Calculated properties

gaseous BCl(OMe) (name: chloro(methoxo)boron) was studied in binary-encounter-Bethe (BEB) theory on Hartree-Fock orbitals with an ωB97M-V threshold (remark: not checked against measurements), where its total electron impact ionisation cross-section at 10 eV equals 0.199 Å², its total electron impact ionisation cross-section at 12 eV equals 0.411 Å², its total electron impact ionisation cross-section at 15 eV equals 1.10 Å², its total electron impact ionisation cross-section at 20 eV equals 2.88 Å², its total electron impact ionisation cross-section at 30 eV equals 5.73 Å² and its total electron impact ionisation cross-section at 50 eV equals 8.24 Å².

Within binary-encounter-Bethe (BEB) theory on Hartree-Fock orbitals with an ωB97M-V threshold, gaseous CH3CHF (name: 1-fluoroethyl radical) (remark: not checked against measurements) is found to have a total electron impact ionisation cross-section at 10 eV of 0.125 Å², a total electron impact ionisation cross-section at 12 eV of 0.283 Å², a total electron impact ionisation cross-section at 15 eV of 0.506 Å², a total electron impact ionisation cross-section at 20 eV of 1.45 Å², a total electron impact ionisation cross-section at 30 eV of 3.33 Å² and a total electron impact ionisation cross-section at 50 eV of 5.19 Å².

Within binary-encounter-Bethe (BEB) theory on Hartree-Fock orbitals with an ωB97M-V threshold, gaseous HfO (name: hafnium monoxide) (remark: not checked against measurements; Hartree-Fock's electronic state may differ from DFT's) is found to have a total electron impact ionisation cross-section at 10 eV of 0.753 Å², a total electron impact ionisation cross-section at 12 eV of 1.43 Å², a total electron impact ionisation cross-section at 15 eV of 2.55 Å², a total electron impact ionisation cross-section at 20 eV of 4.05 Å², a total electron impact ionisation cross-section at 30 eV of 5.57 Å² and a total electron impact ionisation cross-section at 50 eV of 6.41 Å².

Within binary-encounter-Bethe (BEB) theory on Hartree-Fock orbitals with an ωB97M-V threshold, gaseous CdO (name: cadmium monoxide) (remark: not checked against measurements; spin-contaminated) is found to have a total electron impact ionisation cross-section at 10 eV of 0.204 Å², a total electron impact ionisation cross-section at 12 eV of 0.484 Å², a total electron impact ionisation cross-section at 15 eV of 1.12 Å², a total electron impact ionisation cross-section at 20 eV of 2.06 Å², a total electron impact ionisation cross-section at 30 eV of 3.61 Å² and a total electron impact ionisation cross-section at 50 eV of 5.10 Å².

Within binary-encounter-Bethe (BEB) theory on Hartree-Fock orbitals with an ωB97M-V threshold, gaseous CrI2 (name: chromium diiodide) (remark: not checked against measurements; its ionization threshold is unsure; Hartree-Fock's electronic state may differ from DFT's) is found to have a total electron impact ionisation cross-section at 10 eV of 0.0941 Å², a total electron impact ionisation cross-section at 12 eV of 1.61 Å², a total electron impact ionisation cross-section at 15 eV of 4.50 Å², a total electron impact ionisation cross-section at 20 eV of 8.03 Å², a total electron impact ionisation cross-section at 30 eV of 11.8 Å² and a total electron impact ionisation cross-section at 50 eV of 13.8 Å².

Within binary-encounter-Bethe (BEB) theory on Hartree-Fock orbitals with an ωB97M-V threshold, gaseous Hf(OMe)4(OH2) (name: aquatetramethoxohafnium) (remark: not checked against measurements; Hartree-Fock's electronic state may differ from DFT's) is found to have a total electron impact ionisation cross-section at 10 eV of 0.0829 Å², a total electron impact ionisation cross-section at 12 eV of 0.582 Å², a total electron impact ionisation cross-section at 15 eV of 2.37 Å², a total electron impact ionisation cross-section at 20 eV of 6.66 Å², a total electron impact ionisation cross-section at 30 eV of 14.0 Å² and a total electron impact ionisation cross-section at 50 eV of 20.9 Å².

Within binary-encounter-Bethe (BEB) theory on Hartree-Fock orbitals with an ωB97M-V threshold, gaseous PCl2 (name: phosphorus dichloride) (remark: not checked against measurements) is found to have a total electron impact ionisation cross-section at 10 eV of 0.156 Å², a total electron impact ionisation cross-section at 12 eV of 0.410 Å², a total electron impact ionisation cross-section at 15 eV of 1.40 Å², a total electron impact ionisation cross-section at 20 eV of 3.73 Å², a total electron impact ionisation cross-section at 30 eV of 6.79 Å² and a total electron impact ionisation cross-section at 50 eV of 9.11 Å².

gaseous WF5(NEt2) (name: (diethylamido)pentafluorotungsten) was studied in binary-encounter-Bethe (BEB) theory on Hartree-Fock orbitals with an ωB97M-V threshold (remark: not checked against measurements; Hartree-Fock's electronic state may differ from DFT's), where its total electron impact ionisation cross-section at 10 eV equals 0.00758 Å², its total electron impact ionisation cross-section at 12 eV equals 0.216 Å², its total electron impact ionisation cross-section at 15 eV equals 0.639 Å², its total electron impact ionisation cross-section at 20 eV equals 3.13 Å², its total electron impact ionisation cross-section at 30 eV equals 9.27 Å² and its total electron impact ionisation cross-section at 50 eV equals 15.7 Å².

Within binary-encounter-Bethe (BEB) theory on Hartree-Fock orbitals with an ωB97M-V threshold, gaseous YOF (name: fluorooxoyttrium) (remark: not checked against measurements; Hartree-Fock's electronic state may differ from DFT's) is found to have a total electron impact ionisation cross-section at 10 eV of 0.345 Å², a total electron impact ionisation cross-section at 12 eV of 1.08 Å², a total electron impact ionisation cross-section at 15 eV of 2.05 Å², a total electron impact ionisation cross-section at 20 eV of 3.64 Å², a total electron impact ionisation cross-section at 30 eV of 5.60 Å² and a total electron impact ionisation cross-section at 50 eV of 7.39 Å².

gaseous Al(OH)2 (name: dihydroxoaluminium) was studied in binary-encounter-Bethe (BEB) theory on Hartree-Fock orbitals with an ωB97M-V threshold (remark: not checked against measurements), where its total electron impact ionisation cross-section at 10 eV equals 0.292 Å², its total electron impact ionisation cross-section at 12 eV equals 0.573 Å², its total electron impact ionisation cross-section at 15 eV equals 1.09 Å², its total electron impact ionisation cross-section at 20 eV equals 2.36 Å², its total electron impact ionisation cross-section at 30 eV equals 4.27 Å² and its total electron impact ionisation cross-section at 50 eV equals 5.86 Å².

gaseous Cu(OAc) (name: (acetato)copper) was studied in binary-encounter-Bethe (BEB) theory on Hartree-Fock orbitals with an ωB97M-V threshold (remark: not checked against measurements; its ionization threshold is unsure; Hartree-Fock's electronic state may differ from DFT's), where its total electron impact ionisation cross-section at 10 eV equals 0.0706 Å², its total electron impact ionisation cross-section at 12 eV equals 0.267 Å², its total electron impact ionisation cross-section at 15 eV equals 0.929 Å², its total electron impact ionisation cross-section at 20 eV equals 2.68 Å², its total electron impact ionisation cross-section at 30 eV equals 5.67 Å² and its total electron impact ionisation cross-section at 50 eV equals 8.69 Å².

Within binary-encounter-Bethe (BEB) theory on Hartree-Fock orbitals with an ωB97M-V threshold, gaseous OsH (name: osmium monohydride) (remark: not checked against measurements; Hartree-Fock's electronic state may differ from DFT's) is found to have a total electron impact ionisation cross-section at 10 eV of 0.296 Å², a total electron impact ionisation cross-section at 12 eV of 0.863 Å², a total electron impact ionisation cross-section at 15 eV of 1.94 Å², a total electron impact ionisation cross-section at 20 eV of 3.57 Å², a total electron impact ionisation cross-section at 30 eV of 5.38 Å² and a total electron impact ionisation cross-section at 50 eV of 6.47 Å².

gaseous AsHF (name: fluorohydridoarsenic) was studied in binary-encounter-Bethe (BEB) theory on Hartree-Fock orbitals with an ωB97M-V threshold (remark: not checked against measurements), where its total electron impact ionisation cross-section at 10 eV equals 0.0764 Å², its total electron impact ionisation cross-section at 12 eV equals 0.312 Å², its total electron impact ionisation cross-section at 15 eV equals 0.901 Å², its total electron impact ionisation cross-section at 20 eV equals 1.85 Å², its total electron impact ionisation cross-section at 30 eV equals 3.34 Å² and its total electron impact ionisation cross-section at 50 eV equals 4.55 Å².

gaseous WH2F3 (name: trifluorodihydridotungsten) was studied in binary-encounter-Bethe (BEB) theory on Hartree-Fock orbitals with an ωB97M-V threshold (remark: not checked against measurements; Hartree-Fock's electronic state may differ from DFT's), where its total electron impact ionisation cross-section at 10 eV equals 0.0479 Å², its total electron impact ionisation cross-section at 12 eV equals 0.153 Å², its total electron impact ionisation cross-section at 15 eV equals 0.400 Å², its total electron impact ionisation cross-section at 20 eV equals 1.38 Å², its total electron impact ionisation cross-section at 30 eV equals 3.80 Å² and its total electron impact ionisation cross-section at 50 eV equals 6.18 Å².

gaseous Y(OMe)3 (name: trimethoxoyttrium) was studied in binary-encounter-Bethe (BEB) theory on Hartree-Fock orbitals with an ωB97M-V threshold (remark: not checked against measurements; its ionization threshold is unsure; Hartree-Fock's electronic state may differ from DFT's), where its total electron impact ionisation cross-section at 10 eV equals 0.124 Å², its total electron impact ionisation cross-section at 12 eV equals 0.793 Å², its total electron impact ionisation cross-section at 15 eV equals 2.34 Å², its total electron impact ionisation cross-section at 20 eV equals 5.82 Å², its total electron impact ionisation cross-section at 30 eV equals 11.2 Å² and its total electron impact ionisation cross-section at 50 eV equals 16.0 Å².

gaseous B(SiH3) (name: (silyl)boron) was studied in binary-encounter-Bethe (BEB) theory on Hartree-Fock orbitals with an ωB97M-V threshold (remark: not checked against measurements; a structure keeps a stray imaginary mode), where its total electron impact ionisation cross-section at 10 eV equals 0.413 Å², its total electron impact ionisation cross-section at 12 eV equals 0.919 Å², its total electron impact ionisation cross-section at 15 eV equals 1.79 Å², its total electron impact ionisation cross-section at 20 eV equals 3.55 Å², its total electron impact ionisation cross-section at 30 eV equals 5.75 Å² and its total electron impact ionisation cross-section at 50 eV equals 6.99 Å².

gaseous TiF2 (name: titanium difluoride) was studied in binary-encounter-Bethe (BEB) theory on Hartree-Fock orbitals with an ωB97M-V threshold (remark: not checked against measurements; Hartree-Fock's electronic state may differ from DFT's), where its total electron impact ionisation cross-section at 10 eV equals 0.169 Å², its total electron impact ionisation cross-section at 12 eV equals 0.336 Å², its total electron impact ionisation cross-section at 15 eV equals 0.570 Å², its total electron impact ionisation cross-section at 20 eV equals 1.33 Å², its total electron impact ionisation cross-section at 30 eV equals 2.84 Å² and its total electron impact ionisation cross-section at 50 eV equals 4.29 Å².

Within binary-encounter-Bethe (BEB) theory on Hartree-Fock orbitals with an ωB97M-V threshold, gaseous SiMeBr2 (name: dibromo(methyl)silicon) (remark: not checked against measurements) is found to have a total electron impact ionisation cross-section at 10 eV of 0.275 Å², a total electron impact ionisation cross-section at 12 eV of 0.740 Å², a total electron impact ionisation cross-section at 15 eV of 2.68 Å², a total electron impact ionisation cross-section at 20 eV of 6.13 Å², a total electron impact ionisation cross-section at 30 eV of 10.5 Å² and a total electron impact ionisation cross-section at 50 eV of 13.5 Å².

Within binary-encounter-Bethe (BEB) theory on Hartree-Fock orbitals with an ωB97M-V threshold, gaseous BiF2 (name: bismuth difluoride) (remark: not checked against measurements) is found to have a total electron impact ionisation cross-section at 10 eV of 0.146 Å², a total electron impact ionisation cross-section at 12 eV of 0.393 Å², a total electron impact ionisation cross-section at 15 eV of 0.738 Å², a total electron impact ionisation cross-section at 20 eV of 1.70 Å², a total electron impact ionisation cross-section at 30 eV of 3.44 Å² and a total electron impact ionisation cross-section at 50 eV of 5.03 Å².

Within binary-encounter-Bethe (BEB) theory on Hartree-Fock orbitals with an ωB97M-V threshold, gaseous WCl5(OMe2) (name: pentachloro(dimethyl ether)tungsten) (remark: not checked against measurements; its ionization threshold is unsure; Hartree-Fock's electronic state may differ from DFT's) is found to have a total electron impact ionisation cross-section at 10 eV of 0.130 Å², a total electron impact ionisation cross-section at 12 eV of 0.360 Å², a total electron impact ionisation cross-section at 15 eV of 2.60 Å², a total electron impact ionisation cross-section at 20 eV of 8.44 Å², a total electron impact ionisation cross-section at 30 eV of 16.9 Å² and a total electron impact ionisation cross-section at 50 eV of 24.1 Å².

Within binary-encounter-Bethe (BEB) theory on Hartree-Fock orbitals with an ωB97M-V threshold, gaseous ZnMe2(SMe2) (name: (dimethyl sulfide)dimethylzinc) (remark: not checked against measurements) is found to have a total electron impact ionisation cross-section at 10 eV of 0.318 Å², a total electron impact ionisation cross-section at 12 eV of 1.06 Å², a total electron impact ionisation cross-section at 15 eV of 2.84 Å², a total electron impact ionisation cross-section at 20 eV of 6.84 Å², a total electron impact ionisation cross-section at 30 eV of 12.7 Å² and a total electron impact ionisation cross-section at 50 eV of 17.5 Å².

gaseous AlF(NH2) (name: amidofluoroaluminium) was studied in binary-encounter-Bethe (BEB) theory on Hartree-Fock orbitals with an ωB97M-V threshold (remark: not checked against measurements), where its total electron impact ionisation cross-section at 10 eV equals 0.237 Å², its total electron impact ionisation cross-section at 12 eV equals 0.601 Å², its total electron impact ionisation cross-section at 15 eV equals 1.21 Å², its total electron impact ionisation cross-section at 20 eV equals 2.37 Å², its total electron impact ionisation cross-section at 30 eV equals 4.22 Å² and its total electron impact ionisation cross-section at 50 eV equals 5.76 Å².

Within binary-encounter-Bethe (BEB) theory on Hartree-Fock orbitals with an ωB97M-V threshold, gaseous AsH2 (name: arsenic dihydride) (remark: not checked against measurements) is found to have a total electron impact ionisation cross-section at 10 eV of 0.0869 Å², a total electron impact ionisation cross-section at 12 eV of 0.490 Å², a total electron impact ionisation cross-section at 15 eV of 1.41 Å², a total electron impact ionisation cross-section at 20 eV of 2.73 Å², a total electron impact ionisation cross-section at 30 eV of 4.24 Å² and a total electron impact ionisation cross-section at 50 eV of 5.05 Å².

gaseous furan was studied in binary-encounter-Bethe (BEB) theory on Hartree-Fock orbitals with an ωB97M-V threshold (remark: not checked against measurements), where its total electron impact ionisation cross-section at 10 eV equals 0.191 Å², its total electron impact ionisation cross-section at 12 eV equals 0.670 Å², its total electron impact ionisation cross-section at 15 eV equals 1.44 Å², its total electron impact ionisation cross-section at 20 eV equals 3.12 Å², its total electron impact ionisation cross-section at 30 eV equals 6.03 Å² and its total electron impact ionisation cross-section at 50 eV equals 8.72 Å².

Within binary-encounter-Bethe (BEB) theory on Hartree-Fock orbitals with an ωB97M-V threshold, gaseous CFI (name: fluoroiodomethylene) (remark: not checked against measurements) is found to have a total electron impact ionisation cross-section at 10 eV of 0.0306 Å², a total electron impact ionisation cross-section at 12 eV of 0.640 Å², a total electron impact ionisation cross-section at 15 eV of 1.90 Å², a total electron impact ionisation cross-section at 20 eV of 3.53 Å², a total electron impact ionisation cross-section at 30 eV of 5.67 Å² and a total electron impact ionisation cross-section at 50 eV of 7.28 Å².

Within binary-encounter-Bethe (BEB) theory on Hartree-Fock orbitals with an ωB97M-V threshold, gaseous Me2CO (name: acetone) (remark: not checked against measurements) is found to have a total electron impact ionisation cross-section at 10 eV of 0.0304 Å², a total electron impact ionisation cross-section at 12 eV of 0.229 Å², a total electron impact ionisation cross-section at 15 eV of 0.615 Å², a total electron impact ionisation cross-section at 20 eV of 2.20 Å², a total electron impact ionisation cross-section at 30 eV of 5.05 Å² and a total electron impact ionisation cross-section at 50 eV of 7.72 Å².

Within binary-encounter-Bethe (BEB) theory on Hartree-Fock orbitals with an ωB97M-V threshold, gaseous InBr2 (name: indium dibromide) (remark: not checked against measurements) is found to have a total electron impact ionisation cross-section at 10 eV of 0.154 Å², a total electron impact ionisation cross-section at 12 eV of 0.685 Å², a total electron impact ionisation cross-section at 15 eV of 2.82 Å², a total electron impact ionisation cross-section at 20 eV of 5.89 Å², a total electron impact ionisation cross-section at 30 eV of 9.20 Å² and a total electron impact ionisation cross-section at 50 eV of 11.6 Å².

Within binary-encounter-Bethe (BEB) theory on Hartree-Fock orbitals with an ωB97M-V threshold, gaseous GaCl(NH2)2 (name: diamidochlorogallium) (remark: not checked against measurements) is found to have a total electron impact ionisation cross-section at 10 eV of 0.0316 Å², a total electron impact ionisation cross-section at 12 eV of 0.324 Å², a total electron impact ionisation cross-section at 15 eV of 1.54 Å², a total electron impact ionisation cross-section at 20 eV of 3.87 Å², a total electron impact ionisation cross-section at 30 eV of 7.17 Å² and a total electron impact ionisation cross-section at 50 eV of 10.0 Å².

Within binary-encounter-Bethe (BEB) theory on Hartree-Fock orbitals with an ωB97M-V threshold, gaseous TaHF3 (name: trifluorohydridotantalum) (remark: not checked against measurements; Hartree-Fock's electronic state may differ from DFT's) is found to have a total electron impact ionisation cross-section at 10 eV of 0.105 Å², a total electron impact ionisation cross-section at 12 eV of 0.252 Å², a total electron impact ionisation cross-section at 15 eV of 0.585 Å², a total electron impact ionisation cross-section at 20 eV of 1.44 Å², a total electron impact ionisation cross-section at 30 eV of 3.62 Å² and a total electron impact ionisation cross-section at 50 eV of 5.73 Å².

gaseous SrCp2 (name: bis(cyclopentadienyl)strontium) was studied in binary-encounter-Bethe (BEB) theory on Hartree-Fock orbitals with an ωB97M-V threshold (remark: not checked against measurements), where its total electron impact ionisation cross-section at 10 eV equals 1.64 Å², its total electron impact ionisation cross-section at 12 eV equals 3.42 Å², its total electron impact ionisation cross-section at 15 eV equals 6.09 Å², its total electron impact ionisation cross-section at 20 eV equals 11.3 Å², its total electron impact ionisation cross-section at 30 eV equals 18.9 Å² and its total electron impact ionisation cross-section at 50 eV equals 24.7 Å².

Within binary-encounter-Bethe (BEB) theory on Hartree-Fock orbitals with an ωB97M-V threshold, gaseous SiPhF3 (name: trifluoro(phenyl)silane) (remark: not checked against measurements) is found to have a total electron impact ionisation cross-section at 10 eV of 0.0492 Å², a total electron impact ionisation cross-section at 12 eV of 0.657 Å², a total electron impact ionisation cross-section at 15 eV of 1.69 Å², a total electron impact ionisation cross-section at 20 eV of 4.16 Å², a total electron impact ionisation cross-section at 30 eV of 9.26 Å² and a total electron impact ionisation cross-section at 50 eV of 14.3 Å².

gaseous GeBrI (name: bromoiodogermylene) was studied in binary-encounter-Bethe (BEB) theory on Hartree-Fock orbitals with an ωB97M-V threshold (remark: not checked against measurements), where its total electron impact ionisation cross-section at 10 eV equals 0.148 Å², its total electron impact ionisation cross-section at 12 eV equals 1.26 Å², its total electron impact ionisation cross-section at 15 eV equals 3.82 Å², its total electron impact ionisation cross-section at 20 eV equals 7.20 Å², its total electron impact ionisation cross-section at 30 eV equals 10.9 Å² and its total electron impact ionisation cross-section at 50 eV equals 12.9 Å².